Crystal & Space group & Method & Remark & Energy of mixing from Li2Ag2TiS4 and Li2Au2TiS4 in the I-42m structure [meV/atom] \\
\hline
orthorhombic Li$_2$AgAuTiS$_4$ & No. 23 & DFT (r2SCAN) & doubtful: the cell and its end members may not have kept one structure & -0.399 \\